First-principles data

N dangling bond (back-bonded to two Si) near the SiO2/Si3N4 interface, 4.9 Å into the amorphous Si3N4 from interface 1, total charge +1, reaction: N-H → bare N + H on a nearby anion | r2SCAN (remark: one path at one site in one model; the products have a lower arrangement; not checked against measurements) | energy of the final state relative to the neutral passivated site alone and a hole at the valence edge of amorphous Si3N4 1.84 eV